compound  system  theory  remark  C_Q (e²qQ/h) of ⁶⁷Zn [MHz]
InGaZnO₄ in the amorphous phase  Zn atom (bonded to 4 O; 3.43 Å from the defect) at an O vacancy holding one H (charge +1; as H on metal; the missing O was bonded to 2 Ga and 1 Zn; nearest metals Zn at 2.2 Å, Ga at 2.2 Å, Ga at 2.4 Å, Zn at 2.8 Å and Ga at 3.2 Å)  LAK on r2SCAN geometries  such values missed their lab check; a learned potential made the glass  20.5